{"compound": "silicon-rich hydrogenated amorphous silicon nitride (SiN:H) with 13% H (modelled as Si52N56H16)", "system": "reaction Si-Si + H2 → Si-H + H-Si of one molecule with one Si-Si bond, at one 2.6 Å bond picked for a low transition state, with the attacked Si bonded to 2 N and 2 Si, and the leaving Si to 1 N and 3 Si at angles of 109°, 112° and 126° to the bond", "method": "rev-vdW-DF2 on r2SCAN+rVV10 geometries", "remark": "barely checked against measurements; the glass is a bond-switching model; other bonds change too; probably about 0.2 eV too low, to judge by coupled cluster on molecules", "ETS (vs. free gas + empty glass) [eV]": 1.46, "Ea (from the molecule's lowest state next to the bond) [eV]": 1.58}
{"compound": "Si0.5Ge0.5(100)(2×1) surface with one chlorine atom bonded to each end of every dimer", "system": "O atom (bonded to O, and to Si of the surface; O-O 1.51 Å, O-surface Si 1.66 Å) of intact adsorbed O2, surface coverage 0.82 nm⁻²", "method": "r2SCAN on r2SCAN+rVV10 geometries", "remark": "one random arrangement of the alloy; at best metastable, as a reacted form is lower; a bond of the surface opens; less sure, as electrons probably drifted into a level that the hole pulls down", "Bader charge of O with the core hole (hole charge included) [e]": -0.59, "Bader electrons gained by the adsorbate upon core-hole creation (overestimates the charge transfer)": 0.66}